DFT results

According to DFT-r2SCAN, the LaPd$_{2}$Ge$_{2}$ (100) surface in I4/mmm (6.6-Å-thick slab) has a density of states within about 0.2 eV of the Fermi level of 0.843 states/eV per atom.
At the DFT-PBEsol level, a thin (11$\bar{2}$0)-oriented layer of CoPdNi (~8 Å thick) shows a density of states within about 0.2 eV of the Fermi level of 1.198 states/eV per atom, a spin polarisation near the Fermi level of -72.30 % and a largest spin moment on one atom of 1.999 μB.
At the DFT-PBEsol level, the TaWN$_{2}$ (11$\bar{2}$0) surface in P$\bar{6}$m2 (5.8-Å-thick slab) shows a density of states within about 0.2 eV of the Fermi level of 0.531 states/eV per atom.
At the DFT-PBE level, the CoCu$_{3}$Sn$_{4}$ (10$\bar{1}$0) surface in P$\bar{3}$m1 (10.4-Å-thick slab) shows a density of states within about 0.2 eV of the Fermi level of 0.567 states/eV per atom.